First-principles data

N12 run on La2Pt3Si (Pmm2) finished: volume = 21 Å³ per atom
PBEsol run on MgCd2ZnTe4 (Pmm2) finished: volume = 32 Å³ per atom